Simulation summary

We ran HSE06 on a Si atom (bonded to 3 Si at 2.35 to 2.39 Å; 0.0 Å from the defect's centre; 0.9 Å into the Si from the interface) at a Si dangling bond (backed by three Si, a centre of the Pb family) (charge -1; 0.9 Å into the Si from the interface) in a stack of SiO₂/Si(001) stack (structure 2) (remark: one small model of the interface) and found that its ground-state intrinsic atomic orbital charge q_IAO of Si is -0.37 e.
We ran HSE06 on a Si atom (bonded to 3 C at 2.00 to 2.02 Å; 0.0 Å from the defect's centre; 0.5 Å into the 4H-SiC from the interface at the Si face (0001) of 4H-SiC) at a Si dangling bond (backed by three C) (charge -1; 0.5 Å into the 4H-SiC from the interface at the Si face (0001) of 4H-SiC) in a stack of nitrided SiO₂ film on the polar 4H-SiC surfaces (remark: one small model of the interface) and found that its ground-state intrinsic atomic orbital charge q_IAO of Si is 0.25 e.